Rb2CdZn2O4 [No. 12], (110) facet, 9.8 Å thick film; r²SCAN (remark: doubtful: the reference from which the result counts may be unsound); surface energy per unit area: 0.55 J m⁻²
In2GaSb3 [Imm2], (010) surface, 13.5 Å film; r²SCAN; surface energy per unit area: 0.48 J m⁻²